Calculated properties

A surface Zn atom (bonded to 3 O, and to O of the adsorbate; 1.3 Å below the adsorbate-free surface's top heavy atom) beside reacted H2O2 (split into HO2 (on Zn) and H (on O)) on bare amorphous InGaZnO4 (coverage 0.86 per nm²) was studied in HSE06 ΔSCF on r²SCAN+rVV10 geometries (remark: its lab check passed, but had no case like this; one small patch, and a learned potential made the glass; other products may be lower), where its Zn 2p3/2 CLS relative to the substrate component equals 0.59 eV. Within r²SCAN ΔSCF on r²SCAN+rVV10 geometries, a surface Zn atom (bonded to 4 O; 1.2 Å below the adsorbate-free surface's top heavy atom; one of 3 alike) beside the adsorbed product of the step O-H* + InMe3 → O-InMe2* + CH4 on hydroxylated (0001) surface of wurtzite ZnO with 5.6 bridging OH groups per nm² (coverage = 0.92/nm2) (remark: its lab check passed, but had no case like this; the slab has an unscreened polarization field; the slab's own field lowers the top's lines by roughly 0.2 eV against the substrate's; the product may have lower forms) is found to have a Zn 2p3/2 CLS relative to the substrate component of 0.59 eV and an initial-state Zn 2p3/2 chemical shift referenced to the substrate signal of 0.37 eV.